We ran a mean-field microkinetic model on RPBE//rev-vdW-DF2 (worse than guessing on published processes) on Rh-on-Rh(111) thermal ALD with (C2H5C5H4)Rh(CO)2 dosed before (CH3)2NNH2 in each cycle (doses: 10 Pa for 2 s then 100 Pa for 10 s, with 5 s purges) (remark: this model missed its lab check; the model has no sink for the precursor's carbon, so any that stays limits growth; unlimited, CVD-like growth from an endless supply of gas, with solid C favoured; not yet steady) and found that its net number of Rh atoms deposited per unit area per cycle at 100 °C is 2.8 atoms/nm².
When thermal ALD of RhSi on Si-terminated MnP-type RhSi(011) (axes b < a < c) from [RhCl(CO)2]2, then SiHCl3, then H2 (doses: 10 Pa for 2 s then 100 Pa for 10 s then 100 Pa for 10 s, with 5 s purges) is calculated with a mean-field microkinetic model on rev-vdW-DF2 (worse than guessing on published processes) (remark: this model missed its lab check; growth from the precursor alone may be false; the model has no sink for the precursor's carbon, so any that stays limits growth; saturation is unsure, as dense layers rebuild the surface; unlimited, CVD-like growth from an endless supply of gas, off the film's composition; the amount may depend on the film's assumed reach), the net number of Rh atoms deposited per unit area per cycle at 400 °C is 22 atoms/nm² and the net number of Si atoms deposited per unit area per cycle at 400 °C is 14 atoms/nm².
We ran a mean-field microkinetic model on rev-vdW-DF2 (worse than guessing on published processes) on RhAl growth by thermal ALD (Rh(CH2CHCH2)3 → Al(CH3CH(CH2)CH3)3) on RhAl(110) with Al/Rh termination (doses: 10 Pa for 2 s then 100 Pa for 10 s, with 5 s purges) (remark: this model missed its lab check; the model has no sink for the precursor's carbon, so any that stays limits growth; the cycles deposit an excess of the co-reactant's metal, with solid C favoured; the co-reactant alone keeps depositing its own metal) and found that its net number of Rh atoms deposited per unit area per cycle at 400 °C is 0.0050 atoms/nm².